DFT results

α-cristobalite SiO2(101) slab terminated by 2.4 Me3SiO and 2.4 OH groups per nm² of surface, Cl atom (bonded to Ta; Cl-Ta 2.26 Å) of intact adsorbed TaCl5, coverage 0.61 per nm² / PBEsol ΔSCF on r2SCAN+rVV10 geometries (remark: not checked against measurements; one of several forms of this termination) / core-level Cl 2p3/2 binding-energy shift (relative to Cl bonded to Ta in gaseous TaCl5, a mean over 5 such atoms): -1.38 eV
bare anatase TiO2(101), Cl atom (bonded to Hf) of intact adsorbed HfCl4, coverage 0.86 per nm² / PBEsol ΔSCF on r2SCAN+rVV10 geometries (remark: not checked against measurements) / core-level Cl 2p3/2 binding-energy shift (relative to Cl bonded to Hf in gaseous HfCl4): -2.63 eV
p(2×2)-O/Ir(111) (0.25 ML, fcc hollow), Cl atom (bonded to Mo, and to Ir of the surface; Cl-Mo 2.54 Å, Cl-surface Ir 2.41 Å) of intact adsorbed MoOCl4, coverage 0.98 per nm² / RPBE ΔSCF on r2SCAN+rVV10 geometries (remark: not checked against measurements; at best metastable, as a reacted form is lower) / core-level Cl 2p3/2 binding-energy shift (relative to Cl bonded to Mo in gaseous MoOCl4, after adding the adsorbate-free surface's work function): -2.02 eV
(2×2)-O_hcp/Ru(0001) at θ_O = 0.25, Cl atom (bonded to Ta; one of 2 alike) of intact adsorbed TaCl5, coverage 0.99 per nm² / RPBE ΔSCF on r2SCAN+rVV10 geometries (remark: not checked against measurements) / core-level Cl 2p3/2 binding-energy shift (relative to Cl bonded to Ta in gaseous TaCl5, a mean over 5 such atoms, after adding the adsorbate-free surface's work function): -2.87 eV
Al2O3(0001) (α phase, hydroxylated, terminal OH: 5.1 nm⁻², bridging OH: 5.1 nm⁻²), Cl atom (no bond to the surface; accepting 3 H bonds from O) of reacted HCl (split into Cl (with no bond to the surface) and H (on O)), coverage 0.73 per nm² / PBEsol ΔSCF on r2SCAN+rVV10 geometries (remark: not checked against measurements; other products may be lower) / core-level Cl 2p3/2 binding-energy shift (relative to Cl bonded to H in gaseous HCl): -3.02 eV
hydroxylated MgO(111), with 13.1 bridging OH per nm², Cl atom (bonded to Zr; accepting an H bond from O; one of 4 alike) of intact adsorbed ZrCl4, coverage 1.09 per nm² / HSE06 ΔSCF on r2SCAN+rVV10 geometries (remark: not checked against measurements) / core-level Cl 2p3/2 binding-energy shift (relative to Cl bonded to Zr in gaseous ZrCl4): -5.43 eV
uncovered (0001) face of cobalt, Cl atom (bonded to 3 Co of the surface; one of 4 alike) of reacted GeCl4 (split into Ge (on Co) and 4 × Cl (on Co)), coverage 1.19 per nm² / PBEsol ΔSCF on r2SCAN+rVV10 geometries (remark: not checked against measurements; other products may be lower) / core-level Cl 2p3/2 binding-energy shift (relative to Cl bonded to Ge in gaseous GeCl4, after adding the adsorbate-free surface's work function): -2.74 eV
pristine β-Ga2O3(010), Cl atom (in Cl3Ti; bonded to Ti) of the adsorbed product of the step TiCl4 → TiCl3* + Cl*, coverage 0.73 per nm² / PBEsol ΔSCF on r2SCAN+rVV10 geometries (remark: not checked against measurements; the surface is metastable, as it has a lower form; the product may have lower forms) / core-level Cl 2p3/2 binding-energy shift (relative to Cl bonded to Ti in gaseous TiCl4): -1.04 eV
uncovered (111) face of platinum, Cl atom (in Cl4W; bonded to W, and to Pt of the surface) of the adsorbed product of the step WCl5 → WCl4* + Cl*, coverage 0.94 per nm² / RPBE ΔSCF on r2SCAN+rVV10 geometries (remark: not checked against measurements; the program warned about the relaxation's electronic state; the product may have lower forms) / core-level Cl 2p3/2 binding-energy shift (relative to Cl bonded to H in gaseous HCl, after adding the adsorbate-free surface's work function): -3.98 eV
bare (11-20) face of 4H-SiC, Cl atom (bonded to Hf, and to Si of the surface; one of 2 alike) of intact adsorbed HfCl4, coverage 0.93 per nm² / PBEsol ΔSCF on r2SCAN+rVV10 geometries (remark: not checked against measurements) / core-level Cl 2p3/2 binding-energy shift (relative to Cl bonded to Hf in gaseous HfCl4): -0.89 eV
uncovered (111) face of aluminum, Cl atom (bonded to Al of the surface; one of 2 alike) of the adsorbed product of the step SiH2Cl* → SiH2* + Cl* (earlier: SiH2Cl2 dissociates at its bond to Cl), coverage 0.91 per nm² / RPBE ΔSCF on r2SCAN+rVV10 geometries (remark: not checked against measurements; the product may have lower forms) / core-level Cl 2p3/2 binding-energy shift (relative to Cl bonded to Si in gaseous SiH2Cl2, after adding the adsorbate-free surface's work function): -4.31 eV
bare amorphous HfO2, Cl atom (bonded to Hf of the surface) of reacted SiMe3Cl (split into C3H9Si (on O) and Cl (on Hf)), coverage 0.84 per nm² / HSE06 ΔSCF on r2SCAN+rVV10 geometries (remark: not checked against measurements; one small patch, and a learned potential made the glass; other products may be lower) / core-level Cl 2p3/2 binding-energy shift (relative to Cl bonded to Si in gaseous SiMe3Cl): -1.72 eV
dimerized Si(100) (2×1) fully covered by OH/H pairs, one per dimer, with the OH groups in line along one side of the row, Cl atom (bonded to Sn; Cl-Sn 2.33 Å; one of 3 alike) of intact adsorbed SnCl4, coverage 0.85 per nm² / r2SCAN ΔSCF on r2SCAN+rVV10 geometries (remark: not checked against measurements; the surface is metastable, as it has a lower form; at best metastable, as a reacted form is lower; less sure, as electrons probably drifted into a level that the hole pulls down) / core-level Cl 2p3/2 binding-energy shift (relative to Cl bonded to Sn in gaseous SnCl4): -2.42 eV / final-state (screening) part of the Cl 2p3/2 shift (relative to Cl bonded to Sn in gaseous SnCl4): -1.54 eV
bare monoclinic ZrO2(001), Cl atom (bonded to Zr of the surface) of reacted MoO2Cl2 (split into ClMoO2 (on O and Zr) and Cl (on Zr)), coverage 0.93 per nm² / r2SCAN ΔSCF on r2SCAN+rVV10 geometries (remark: not checked against measurements; the surface is metastable, as it has a lower form; other products may be lower) / core-level Cl 2p3/2 binding-energy shift (relative to Cl bonded to Mo in gaseous MoO2Cl2): -3.33 eV / initial-state part of the Cl 2p3/2 shift (relative to Cl bonded to Mo in gaseous MoO2Cl2): -2.09 eV / final-state (screening) part of the Cl 2p3/2 shift (relative to Cl bonded to Mo in gaseous MoO2Cl2): -1.24 eV
bare Rh(111), Cl atom (bonded to Ta) of intact adsorbed TaCl5, coverage 1.01 per nm² / RPBE ΔSCF on r2SCAN+rVV10 geometries (remark: not checked against measurements; a charge-transfer final state, so the main line may lie higher) / core-level Cl 2p3/2 binding-energy shift (relative to Cl bonded to Ta in gaseous TaCl5, a mean over 5 such atoms, after adding the adsorbate-free surface's work function): -3.07 eV
bare diamond(100), with symmetric dimers (2×1), Cl atom (bonded to C of the surface) of reacted SiCl4 (split into Cl3Si (on C) and Cl (on C)), coverage 0.99 per nm² / PBEsol ΔSCF on r2SCAN+rVV10 geometries (remark: not checked against measurements; other products may be lower) / core-level Cl 2p3/2 binding-energy shift (relative to Cl bonded to Si in gaseous SiCl4): -1.61 eV
uncovered (110) face of tungsten, Cl atom (bonded to 3 W of the surface) of the adsorbed product of the step SiCl4 → SiCl3* + Cl*, coverage 0.88 per nm² / RPBE ΔSCF on r2SCAN+rVV10 geometries (remark: not checked against measurements; the product may have lower forms) / core-level Cl 2p3/2 binding-energy shift (relative to Cl bonded to Si in gaseous SiCl4, after adding the adsorbate-free surface's work function): -2.34 eV
(0001) surface of β-Si3N4 with OH and NH coverages of 6.0 and 6.0 nm⁻², Cl atom (bonded to Ta; accepting 2 H bonds from O; one of 5 alike) of intact adsorbed TaCl5, coverage 0.67 per nm² / r2SCAN ΔSCF on r2SCAN+rVV10 geometries (remark: not checked against measurements; the surface is metastable, as it has a lower form; a bond of the surface opens) / core-level Cl 2p3/2 binding-energy shift (relative to Cl bonded to Ta in gaseous TaCl5, a mean over 5 such atoms): -1.80 eV / initial-state part of the Cl 2p3/2 shift (relative to Cl bonded to Ta in gaseous TaCl5, a mean over 5 such atoms): -0.95 eV / final-state (screening) part of the Cl 2p3/2 shift (relative to Cl bonded to Ta in gaseous TaCl5, a mean over 5 such atoms): -0.85 eV
dimerized Ge(100) (2×1) fully covered by OH/H pairs, one per dimer, with the OH groups in line along one side of the row, Cl atom (bonded to Ge of the surface; accepting an H bond from O) of reacted HCl (split into Cl (on Ge) and H2O (with OH from the slab, with no bond to the surface)), coverage 0.78 per nm² / r2SCAN ΔSCF on r2SCAN+rVV10 geometries (remark: not checked against measurements; other products may be lower) / core-level Cl 2p3/2 binding-energy shift (relative to Cl bonded to H in gaseous HCl): -3.84 eV / initial-state part of the Cl 2p3/2 shift (relative to Cl bonded to H in gaseous HCl): -0.37 eV / final-state (screening) part of the Cl 2p3/2 shift (relative to Cl bonded to H in gaseous HCl): -3.47 eV
bare Ta(110), Cl atom (bonded to 3 Ta of the surface) of the adsorbed product of the step SiH2Cl2 → SiH2Cl* + Cl*, coverage 0.81 per nm² / PBEsol ΔSCF on r2SCAN+rVV10 geometries (remark: not checked against measurements; the product may have lower forms) / core-level Cl 2p3/2 binding-energy shift (relative to Cl bonded to Si in gaseous SiH2Cl2, after adding the adsorbate-free surface's work function): -1.82 eV
amorphous InGaZnO4 surface at a coverage of 6.9 OH per nm², Cl atom (bonded to Ta; Cl-Ta 2.29 Å; one of 2 alike) of intact adsorbed TaCl5, coverage 0.86 per nm² / PBEsol ΔSCF on r2SCAN+rVV10 geometries (remark: not checked against measurements; one small patch, and a learned potential made the glass; the surface is metastable, as it has a lower form; at best metastable, as a reacted form is lower; a bond of the surface opens) / core-level Cl 2p3/2 binding-energy shift (relative to Cl bonded to Ta in gaseous TaCl5, a mean over 5 such atoms): -2.03 eV
bare InP(110) surface, Cl atom (in Cl3Ti; bonded to Ti; one of 3 alike) of the adsorbed product of the step TiCl4 → TiCl3* + Cl*, coverage 0.68 per nm² / PBEsol ΔSCF on r2SCAN+rVV10 geometries (remark: not checked against measurements; the product may have lower forms) / core-level Cl 2p3/2 binding-energy shift (relative to Cl bonded to Ti in gaseous TiCl4): -1.67 eV
pristine hexagonal La2O3(0001), Cl atom (in Cl4Si2; bonded to Si; one of 2 alike) of reacted Si2Cl6 (split into Cl4Si2 (on La and O) and 2 × Cl (on La)), coverage 0.83 per nm² / r2SCAN ΔSCF on r2SCAN+rVV10 geometries (remark: not checked against measurements; other products may be lower; a little less sure, as it converged slowly) / core-level Cl 2p3/2 binding-energy shift (relative to Cl bonded to Si in gaseous Si2Cl6): -2.27 eV / final-state (screening) part of the Cl 2p3/2 shift (relative to Cl bonded to Si in gaseous Si2Cl6): -0.95 eV
adsorbate-free Y2O3(111) in the bixbyite structure, Cl atom (bonded to 3 Y of the surface) of reacted HCl (split into Cl (on Y) and H (on O)), coverage 0.52 per nm² / PBEsol ΔSCF on r2SCAN+rVV10 geometries (remark: not checked against measurements; other products may be lower) / core-level Cl 2p3/2 binding-energy shift (relative to Cl bonded to H in gaseous HCl): -3.98 eV
adsorbate-free (111) surface of CoSi2 with Si/Co/Si as its top three atomic layers, Cl atom (in Cl2OW; bonded to W, and to Si and Co of the surface) of reacted WOCl4 (split into Cl2OW (on Co and Si), Cl (on Si) and Cl (on Co and Si)), coverage 0.91 per nm² / PBEsol ΔSCF on r2SCAN+rVV10 geometries (remark: not checked against measurements; other products may be lower) / core-level Cl 2p3/2 binding-energy shift (relative to Cl bonded to W in gaseous WOCl4, after adding the adsorbate-free surface's work function): -1.60 eV
amorphous Ta2O5 surface at a coverage of 4.7 OH per nm², Cl atom (bonded to Mo; accepting an H bond from O; Cl-Mo 2.42 Å) of intact adsorbed MoO2Cl2, coverage 0.79 per nm² / r2SCAN ΔSCF on r2SCAN+rVV10 geometries (remark: not checked against measurements; one small patch, and a learned potential made the glass; the surface is metastable, as it has a lower form) / core-level Cl 2p3/2 binding-energy shift (relative to Cl bonded to Mo in gaseous MoO2Cl2): -3.72 eV / initial-state part of the Cl 2p3/2 shift (relative to Cl bonded to Mo in gaseous MoO2Cl2): -2.38 eV / final-state (screening) part of the Cl 2p3/2 shift (relative to Cl bonded to Mo in gaseous MoO2Cl2): -1.34 eV
uncovered (111) face of copper, Cl atom (bonded to W, and to 2 Cu of the surface; one of 2 alike) of intact adsorbed WCl5, coverage 1.14 per nm² / PBEsol ΔSCF on r2SCAN+rVV10 geometries (remark: not checked against measurements; may be in another magnetic state) / core-level Cl 2p3/2 binding-energy shift (relative to Cl bonded to H in gaseous HCl, after adding the adsorbate-free surface's work function): -4.05 eV
hydroxylated wurtzite ZnO(10-10), with 3.0 terminal OH, 3.0 bridging OH and 3.0 H2O per nm² of surface, Cl atom (in AlCl2; bonded to Al; one of 2 alike) of the adsorbed product of the step O-H* + AlCl3 → O-AlCl2* + HCl, coverage 0.75 per nm² / PBEsol ΔSCF on r2SCAN+rVV10 geometries (remark: not checked against measurements; the product may have lower forms) / core-level Cl 2p3/2 binding-energy shift (relative to Cl bonded to Al in gaseous AlCl3): -2.86 eV
structurally distorted (100)-oriented cubic TaN with a bare surface, Cl atom (bonded to Zr, and to Ta of the surface; one of 4 alike) of intact adsorbed ZrCl4, coverage 0.65 per nm² / PBEsol ΔSCF on r2SCAN+rVV10 geometries (remark: not checked against measurements; the thin slab distorts; the surface is metastable, as it has a lower form; the slab is probably too thin, so it may be 0.4 eV off) / core-level Cl 2p3/2 binding-energy shift (relative to Cl bonded to Zr in gaseous ZrCl4, after adding the adsorbate-free surface's work function): -2.90 eV